Simulation summary

At the r²SCAN level, Pt2RhCa2 in #71 shows an ε2 at 0.5 eV excluding the intraband (Drude) term of 45, an ε2 at 0.75 eV excluding the intraband (Drude) term of 36, an ε2 at 1 eV excluding the intraband (Drude) term of 27, an ε2 at 1.25 eV excluding the intraband (Drude) term of 16, an ε2 at 1.5 eV excluding the intraband (Drude) term of 15 and an ε2 at 2 eV excluding the intraband (Drude) term of 14.
According to r²SCAN, Ga3PdMg4 in #25 has an ε2 at 3 eV excluding the intraband (Drude) term of 13 and an ε2 at 5 eV excluding the intraband (Drude) term of 3.6.
According to r²SCAN, AuSr2Si3 in #69 has an ε2 at 3 eV excluding the intraband (Drude) term of 12 and an ε2 at 5 eV excluding the intraband (Drude) term of 6.7.
According to r²SCAN, CoLa2CaSr in #123 has an ε2 at 0.5 eV excluding the intraband (Drude) term of 46, an ε2 at 0.75 eV excluding the intraband (Drude) term of 41, an ε2 at 1 eV excluding the intraband (Drude) term of 33, an ε2 at 1.25 eV excluding the intraband (Drude) term of 22, an ε2 at 1.5 eV excluding the intraband (Drude) term of 20 and an ε2 at 2 eV excluding the intraband (Drude) term of 16.
According to r²SCAN, Y2NiAu3Ga4 in P-4m2 has an ε2 at 3 eV excluding the intraband (Drude) term of 11 and an ε2 at 5 eV excluding the intraband (Drude) term of 6.8.
According to r²SCAN, AlZn2PdIr2Zr3 in #38 has an ε2 at 3 eV excluding the intraband (Drude) term of 13 and an ε2 at 5 eV excluding the intraband (Drude) term of 10.
According to r2SCAN+rVV10, NiTeSe in P3m1 has an ε2 at 0.5 eV excluding the intraband (Drude) term of 57, an ε2 at 0.75 eV excluding the intraband (Drude) term of 47, an ε2 at 1 eV excluding the intraband (Drude) term of 33, an ε2 at 1.25 eV excluding the intraband (Drude) term of 37, an ε2 at 1.5 eV excluding the intraband (Drude) term of 35 and an ε2 at 2 eV excluding the intraband (Drude) term of 25.
According to r²SCAN, Ru2CaAs2 in #139 has an ε2 at 3 eV excluding the intraband (Drude) term of 10 and an ε2 at 5 eV excluding the intraband (Drude) term of 9.3.
According to r²SCAN, GaMg2BaGe in #107 has an ε2 at 3 eV excluding the intraband (Drude) term of 13 and an ε2 at 5 eV excluding the intraband (Drude) term of 5.5.
According to r²SCAN, Al3AuMg3Ge2 in #189 has an ε2 at 3 eV excluding the intraband (Drude) term of 31 and an ε2 at 5 eV excluding the intraband (Drude) term of 6.5.
At the r²SCAN level, BaPdAgGe2 in I-4m2 shows an ε2 at 0.5 eV excluding the intraband (Drude) term of 33, an ε2 at 0.75 eV excluding the intraband (Drude) term of 21, an ε2 at 1 eV excluding the intraband (Drude) term of 13, an ε2 at 1.25 eV excluding the intraband (Drude) term of 12, an ε2 at 1.5 eV excluding the intraband (Drude) term of 13 and an ε2 at 2 eV excluding the intraband (Drude) term of 10.
According to r²SCAN, ZrFeGa in Imma has an ε2 at 3 eV excluding the intraband (Drude) term of 14 and an ε2 at 5 eV excluding the intraband (Drude) term of 9.0.